First-principles data

The reaction [C6H5N]H* + Mo(NtBu)2(NMe2)2 → [C6H5N]Mo(NtBu)2(NMe2)* + HNMe2 (Mo(NtBu)2(NMe2)2 = bis(tert-butylimido)bis(dimethylamido)molybdenum) at a full inhibitor layer of aniline (bound by aniline + OH* → C6H6N* + H2O; 4.5 per nm²), less one molecule per cell, on a-Al2O3 (7.2 OH/nm²) (10 Pa gas pressure, 1.11 nm² cell) was studied in transition-state theory on ωB97M-V//r2SCAN+rVV10 (remark: not checked against measurements; crowded by its periodic images; one patch of a glass that a learned potential made; the slab has a lower form; with estimated vibrations), where its Arrhenius activation energy of the surface reaction starting from the adsorbed state at 250 °C equals 2.40 eV and its log10[k(250 °C)/s⁻¹] for the adsorbed precursor state reacting equals -12.9.
A Te_C center in 4H-SiC (4H, C(k) site, q = +2, defect concentration 1×10²⁰ cm⁻³, free-carrier scattering neglected) was studied in PBEsol (partly with r2SCAN force constants) + T-matrix and Boltzmann transport (remark: the same calculation in r2SCAN missed its lab check on dopants that give free carriers; the defect's scattering is probably a little low; from a small supercell, whose images affect the defect strongly), where its avg. phonon-defect relaxation rate 1/τ_def (f = 2 THz) equals 3.1 ns⁻¹, its avg. phonon-defect relaxation rate 1/τ_def (f = 3 THz) equals 170 ns⁻¹, its avg. phonon-defect relaxation rate 1/τ_def (f = 4 THz) equals 510 ns⁻¹, its avg. phonon-defect relaxation rate 1/τ_def (f = 6 THz) equals 64 ns⁻¹, its avg. phonon-defect relaxation rate 1/τ_def (f = 8 THz) equals 120 ns⁻¹ and its avg. phonon-defect relaxation rate 1/τ_def (f = 12 THz) equals 140 ns⁻¹.